DFT results

Formula & Space group & System & Method & Remark & Surface energy [J/m²] \\
\hline
orthorhombic YMoO₃ & Pnma & (100) surface plane, 8.8 Å thick film & DFT-HSE06 & not the ground state & 1.48 \\